At the DD-PBE0 on HSE06 geometries level, an Y atom occupying an Al lattice site neighboring a Zn atom occupying an Al lattice site in aluminum nitride (Q = +1, S = 1, ~C1) shows a net unpaired spin on all aluminum atoms combined of 0.00 electrons, a net unpaired spin on all nitrogen atoms combined of 1.89 electrons, a net unpaired spin on all yttrium atoms combined of 0.04 electrons and a net unpaired spin on all zinc atoms combined of 0.07 electrons.